DFT results

orthorhombic Ti$_{4}$C$_{3}$O (Cmmm, No. 65) was studied in r²SCAN, where its EPC constant λ equals 0.377 and its electron MFP at room temperature equals 7.822 nm. Within r²SCAN, orthorhombic AgPt$_{3}$Mo$_{4}$ (Cmm2, No. 35) is found to have an EPC constant λ of 0.395 and an electron MFP at room temperature of 5.141 nm.